First-principles data

* ordered Hf0.5Zr0.5S0.5Se1.5 [P3m1], under biaxial strain of +1.5% in the (0001) plane: optB88-vdW calculated minimum direct energy gap 0.993 eV